Compound	Space group	Method	Remark	Energy of mixing ΔE_mix (reference states: AgNCO and CuNCO, both in space group Cmcm) [meV atom⁻¹]
AgC4Cu3N4O4	P-1	LDA	doubtful: it includes the strain energy of another functional's geometry	-8.275